Computed values

At the r²SCAN+rVV10 level, GaMe2Cl adsorbed on bare Cu(111) (coverage 1.14 per nm², reacted: split into GaC2H6 (on Cu) and Cl (on Cu), 1 Ga-Cl bond opened) shows a net atomic (Bader) charge on the original adsorbate atoms of -0.35 e and a work function shift upon adsorption of -0.29 eV.
At the r²SCAN+rVV10 level, O3(ads) on clean Ru(0001) (coverage 0.99 per nm², reacted: split into 3 × O (on Ru), 2 O-O bonds opened) shows a net atomic (Bader) charge on the original adsorbate atoms of -2.65 e and a work function shift upon adsorption of 0.23 eV.